First-principles data

Mg2CdZn2Se5 (space group Imm2) (carriers: holes, per-atom: 0.05) was studied in PBEsol, where its superconducting temperature with 0.05 holes per atom equals 0.0 K, its superconducting temperature by anisotropic theory with 0.05 holes per atom equals 0.0 K, its electron-phonon coupling λ with 0.05 holes per atom equals 0.20 and its logarithmic mean energy of the phonons that couple with 0.05 holes per atom equals 9.0 meV.